## SiN₂H₆F₄ (No. 14)
r²SCAN+rVV10 results
number of 3p electrons per silicon atom in filled states: 0.8
occupied Si 3p band center relative to the valence band maximum: -3.88 eV
number of 2p electrons per nitrogen atom in filled states: 4.3
occupied N 2p band center relative to the valence band maximum: -3.85 eV
number of 1s electrons per hydrogen atom in filled states: 0.4
occupied H 1s band center relative to the valence band maximum: -4.90 eV

## C₁₈H₁₆N₂O (No. 2)
r²SCAN+rVV10 results
mean net atomic charge of C from Bader analysis: 0.16 e
mean net atomic charge of H from Bader analysis: 0.06 e
mean net atomic charge of O from Bader analysis: -1.19 e
mean net atomic charge of N from Bader analysis: -1.30 e

## lanthanum yttrium sulfide (La₄Y₁₁S₂₂) (No. 12)
DFT (r2SCAN) results
second-order elastic constant C46: -4.7 GPa

## intermetallic PdCuGa (No. 12)
DFT (r2SCAN) results
minimum copper–gallium bond distance d_min: 2.53 Å
minimum palladium–gallium bond distance d_min: 2.56 Å

## lanthanum yttrium scandium sulfide (LaY₂ScS₄) (No. 10)
DFT (r2SCAN) results
intraband plasma frequency: 5.58 eV
root mean square (RMS) electron velocity on the Fermi surface: 6.98 ×10⁵ m/s
resistivity–mean free path product (ρλ): 11.8 ×10⁻¹⁶ Ω m²
smallest intraband plasma frequency: 5.47 eV
largest intraband plasma frequency: 5.78 eV
figure of merit ρλ along the optimal transport axis: 11.0 ×10⁻¹⁶ Ω m²

## intermetallic YMg₂Au₄Sn (No. 166)
DFT (r2SCAN) results
number of 4d electrons per yttrium atom in filled states: 2.3
EF-referenced center of mass of the occupied Y 4d partial DOS: -2.60 eV
number of 5d electrons per gold atom in filled states: 9.7
EF-referenced center of mass of the occupied Au 5d partial DOS: -4.98 eV
number of 5s electrons per tin atom in filled states: 1.8
EF-referenced center of mass of the occupied Sn 5s partial DOS: -7.22 eV

## Mo5GeB2 (I4/mcm)
DFT (r2SCAN) results
modulus of elasticity in shear: 135 GPa
tensile modulus: 347 GPa
lateral contraction ratio ν: 0.29
theoretical density: 9.27 g/cm^3
bulk modulus (K): 271 GPa
universal anisotropy factor AU: 0.27

## indium vanadium oxide (In₂V₂O₇) (No. 227)
r²SCAN+U results
magnetic moment at the V site: 0.82 μB

## TiCr2Mn3 (P4/mmm)
DFT (r2SCAN) results
remark: metallic, and in good metals electrons carry most of the heat
Pugh's ratio B/G: 1.23
longitudinal speed of sound: 5.20 km/s
transverse elastic wave velocity vt: 3.25 km/s
mean sound velocity vm: 3.58 km/s
characteristic Debye temperature Θ: 440 K
lower limit of lattice thermal conductivity: 1.1 W/m-K

## Zr2TaRu (Imm2)
DFT (r2SCAN) results
average Bader volume per Zr atom: 15.4 Å^3
average Bader volume per Ta atom: 21.0 Å^3
average Bader volume per Ru atom: 23.3 Å^3

## intermetallic Ca₆PtAu₅ (No. 65)
DFT (r2SCAN) results
N_3d(EF) of Ca in states/(eV·Ca atom): 0.66
N_5d(EF) of Pt in states/(eV·Pt atom): 0.12
N_5d(EF) of Au in states/(eV·Au atom): 0.043

## rubidium lutetium beryllium fluoride (RbLuBeF₆) (No. 11)
DFT (r2SCAN) results
Lu quadrupolar coupling magnitude: 680 MHz
highest ν_NQR(Lu): 132 MHz
EFG tensor eigenvalue Vzz for Be: -0.072 ×10²¹ V/m²
EFG asymmetry parameter η at the Be site: 0.99
Be quadrupolar coupling magnitude: 0.092 MHz
highest ν_NQR(Be): 0.053 MHz